Simulation summary

shorted capacitor of polar (Pca21) Hf0.5Zr0.5O2 (001) on Ti-ended TiN(111) and under W(110), 8 cation planes thick, ordered alloy, rock-salt TiN and bcc W strained to fit the film, abrupt single-domain model, polarization counted from cubic fluorite by r²SCAN+rVV10 (remark: not checked against measurements) → ΔΦBn (mean of top and bottom interfaces, up minus down polarization) 0.59 eV, up-polarity energy with respect to down polarity -0.83 J/m^2, V_top for equally stable P↑ and P↓ states (first order) 0.77 V
Al₂Ru (I4/mmm), r2SCAN structure by r²SCAN + spin-orbit coupling (remark: its Fermi surface is small, so slight doping could change this greatly; it has a gap, or nearly one, in some functional, so may be no metal) → ballistic conductance per unit area across the (001) plane 0.0202 ×10¹⁵ S/m², ballistic conductance per unit area across the (100) plane 0.0165 ×10¹⁵ S/m², ballistic conductance per unit area across the (110) plane 0.0163 ×10¹⁵ S/m², ballistic conductance per unit area across the (101) plane 0.0170 ×10¹⁵ S/m², ballistic conductance per unit area across the (111) plane 0.0166 ×10¹⁵ S/m²
wurtzite AlN (P6₃mc), nitrogen-site germanium (Ge_N), charge -1, atom: Al with 3 N at 1.89 to 1.90 Å and 1 Ge at 2.20 Å, 2.2 Å from the defect by HSE06 ΔSCF on r²SCAN geometries (remark: such values missed their lab check, which had only other elements) → binding-energy shift of the Al 2p photoemission peak from its position in the defect-free material -1.44 eV
a-Al₂O₃ with 7.2 F/nm², reaction Al* + 3 F* + 2 HBr(g) → Al vacancy + AlFBr2(g) + 2 HF(g) at a top Al atom (originally bonded to 2 O and 2 F), 1.11 nm² cell by RPBE//r²SCAN+rVV10 (remark: r2SCAN+rVV10 missed its lab check on which materials etch; one patch of a glass that a learned potential made; the surface is metastable, as it has a lower form) → overall reaction energy, normalized per atom removed 2.14 eV
methylated a-SiO₂ (SiOCH model, 2.8 Si-CH₃/nm², 1.4 OH/nm²) after the reaction O-H* + MoO₂Br₂ → O-MoO₂Br* + HBr, H2 adsorbed, 1.45 nm² cell by transition-state theory on HSE06-D3(BJ)//r²SCAN+rVV10 (remark: not checked against measurements; one patch of a glass that a learned potential made; the slab may have a lower form) → log10 k_des (k_des in s⁻¹) for desorption of the intact molecule at 150 °C 12.4, log10 k_des (k_des in s⁻¹) for desorption of the intact molecule at 250 °C 12.4, log10 k_des (k_des in s⁻¹) for desorption of the intact molecule at 350 °C 12.4, log10 k_des (k_des in s⁻¹) for desorption of the intact molecule at 450 °C 12.3
wurtzite GaN co-doped with Zn (8.33% of cation sites) and Nb (4.17% of cation sites), stress-free, one quasi-random Ga42Zn4Nb2N48 cell, lowest unconstrained path found for polarization reversal in 48 formula units by HSE06 on r²SCAN+rVV10 geometries (remark: not checked against measurements) → ferroelectric switching energy barrier 104.0 meV per formula unit
hydroxylated m-HfO₂(1̄11) slab with 2.3 singly coordinated and 2.3 bridge-bonded OH groups per nm² of surface, surface O atom (bonded to 3 Hf, and to Hf of the adsorbate; 1.3 Å below the adsorbate-free surface's top heavy atom) beside intact adsorbed HfF4, coverage 0.76 per nm² by HSE06 ΔSCF on r²SCAN+rVV10 geometries (remark: its lab check passed, but had no case like this) → EB(O 1s) (adsorbate-free surface E_vac = 0, calibrated to one experimental line) 535.32 eV, O 1s binding energy shift relative to the substrate peak 0.13 eV
surface reaction CH₃CHCH₂_ads → CH₂CHCH₂_ads + H_ads on single-crystal Co(0001) by RPBE//rev-vdW-DF2 (remark: not checked against measurements) → energy change of the surface reaction, each species adsorbed on its own -0.04 eV
P-4m2 Si₃Ge with 2.5×10²⁰ Sb atoms/cm³ occupying 2.08% of the Ge positions, ordered alloy, periodic array of neutral dopants, at the undoped r2SCAN lattice, no spin-orbit coupling by r2SCAN meta-GGA (remark: the same calculation in HSE06 missed its lab check) → optical effective mass for E ∥ c (pure host, rigid bands, equal electron count) 0.328 mₑ, basal-plane (⊥ c) electron conductivity mass of the pristine host under equivalent rigid-band n-type doping 0.521 mₑ
a-Si₃N₄ with 4.3 NH₂/nm² and 4.3 NH/nm², etch step (*N)3Si(NH2) + HF(g) + NH3(g) → (*N)2SiF(NH2) + *NH + NH3(g) (HF breaking the Si-N back bond, with NH3 as the proton's relay), at the Si that starts bonded to N at 1.72, N at 1.75, N at 1.77 and N at 1.77 Å, whose 1.77 Å bond breaks, 1.16 nm² cell by RPBE//r²SCAN+rVV10 (remark: not checked against measurements; one patch of a glass that a learned potential made; one site of one small amorphous model; the surface is metastable, as it has a lower form) → ΔE_ads of the co-adsorbed reactant pair (negative if favorable) -0.68 eV
ZrHfO₄ (Pc), oxygen divacancy (V_O–V_O), an ordered alloy, in its lowest form at each charge by HSE06 hybrid DFT (remark: the pair may not be bound; an unsure charge correction; its two charges lie on unlike sites or axes; not checked against measurements) → rate of change with pressure of ET − EV for the (+4/+2) level -6 meV/GPa, ∂(E_CBM − ε(+4/+2))/∂P 16 meV/GPa
amorphous InGaZnO4 of low density (5.24 g/cm³), O atom (bonded to 1 Ga and 2 Zn; 3.89 Å from the defect) at an O vacancy (charge 0; the missing O was bonded to 1 In and 3 Zn; nearest metals Zn at 1.8 Å, In at 1.9 Å, Zn at 2.3 Å and Zn at 2.7 Å) by HSE06 on r²SCAN geometries (remark: such values missed their lab check; a learned potential made the glass) → nuclear quadrupole coupling constant C_Q of ¹⁷O 4.70 MHz